Calculated properties

1. 3C-silicon carbide, Mg$_\text{Si}$ center, 3C polytype, charge +1, spin 3/2, about Td symmetry, nucleus: C with 3 Si at 1.86 Å and 1 Mg at 2.13 Å, with the most spin, mean of 4 alike: DD-PBE0 on HSE06 geometries isotropic ¹³C hyperfine coupling a 10.6 MHz, axial ¹³C hyperfine coupling b (A∥ = a + 2b) 13.8 MHz, net spin on the atom (in its Voronoi cell) 0.447 electrons
2. ScAl$_2$ (Fd-3m, cubic), freestanding 0.69-nm-thick (100)-oriented thin film, 7 atomic planes, Al termination top and bottom, 300 K, I ∥ the more conductive in-plane <110> axis: PBEsol on rescaled r²SCAN geometries (remark: not checked against measurements; the relaxation wasn't fully converged; functionals differ widely on its moments) ballistic conductance per width (Fermi level shifted by -0.2 eV) 3.96 G₀/nm, ballistic conductance per width (Fermi level shifted by -0.1 eV) 3.18 G₀/nm, ballistic conductance per width (Fermi level shifted by +0.1 eV) 3.72 G₀/nm, ballistic conductance per width (Fermi level shifted by +0.2 eV) 2.39 G₀/nm
3. a-In–Ga–Zn–O with cation ratio In:Ga:Zn = 1:3:2, O atom (bonded to 2 Ga and 1 Zn at 1.85 to 1.94 Å), quenched sample no. 8, free of defects: HSE06 on r²SCAN geometries (remark: such values missed their lab check; a learned potential made the glass) quadrupole coupling C_Q of ¹⁷O 3.00 MHz
4. alpha-beryllia, V$_\text{O}$–Li$_\text{Be}$ center, ground-state structure at each charge state q: DFT-r2SCAN (remark: not checked against measurements) relaxation volume (charge -1, Fermi level at the valence band top) 2.3 Å³, relaxation volume (charge -1, Fermi level at the conduction band bottom) -5.6 Å³, slope of the formation energy with tensile biaxial strain in the (001) plane (charge -1, Fermi level at the valence band top) -127 meV/%, slope of the formation energy with tensile strain under uniaxial stress along [100] (charge -1, Fermi level at the valence band top, minimum over orientations) -52 meV/%, slope of the formation energy with tensile strain under uniaxial stress along [100] (charge -1, Fermi level at the valence band top, maximum over orientations) -39 meV/%